surface reaction PH(ads) → H(ads) + P(ads) on Al-terminated Ni$_{2}$Al$_{3}$(10$\bar{1}$1) by rev-vdW-DF2 => P-H bond length in the transition state (breaking bond) 1.72 Å, imaginary frequency of the transition state (magnitude, rigid slab) 354 cm-1, net Bader charge on the adsorbate in the activated complex -1.90 e, ZPE correction to E$_{a}$,fwd -0.07 eV